* Cd2Hg2MgSe5(100) (I-4m2, #119), 8.6 Å film: r2SCAN meta-GGA calculated E_gap 1.27 eV
* In2NiPd(110) (Fm-3m, #225), 6.8 Å film: DFT-LDA calculated E_gap 0.00 eV
* Fe4Ni5, (100)-cut slab, about 11 Å thick ({110} on the underlying cubic axes), with Co for the outermost Fe: HSE06 hybrid DFT calculated E_gap 0.00 eV
* AlCTa2 MAX phase(10-10) (P6_3/mmc, #194), 10.6 Å film: HSE06 hybrid DFT calculated E_gap 0.00 eV [experiment: bulk AlCTa2 (211 MAX phase, P63/mmc): band gap = 0 eV (a metal, no gap)]
* Ti3Te4, (110) film, about 7 Å thick: r2SCAN meta-GGA calculated E_gap 0.00 eV
* Al2InSb3(100) (C2, #5), 13.3 Å film: HSE06 hybrid DFT calculated E_gap 1.30 eV
* Al2Pt8Rh(001) (C2/m, #12), 17.7 Å film: HSEsol calculated E_gap 0.00 eV
* Al8MoNiTa2 (P3m1, #156): HSE06 hybrid DFT calculated E_gap 0.00 eV
* Ca4CdSi2Zn (P4/mmm, #123): HSE03 calculated E_gap 0.00 eV
* Li2S(11-20) (P6_3/mmc, #194), 5.8 Å film: DFT-LDA calculated E_gap 2.86 eV
* Fr2H2Pt(100) (I4/mmm, #139), 4.4 Å film: HSE06 hybrid DFT calculated E_gap 1.76 eV
* ClCs3F2(10-10) (P-3m1, #164), 11.4 Å film: HSE06 hybrid DFT calculated E_gap 5.35 eV
* Zn2NI (Pnma), (001) surface, 11.8 Å film: HISS calculated E_gap 3.43 eV
* PSc2Te2 (R-3m, #166), ultrathin sheet, 2 layers: r²SCAN-L calculated E_gap 0.00 eV
* Cd2CoAs2O8 (P-1): PBEsol+DMFT calculated E_gap 1.91 eV
* Pt5Al (P-62m), (10-10) surface, 4.1 Å film: TASK calculated E_gap 0.00 eV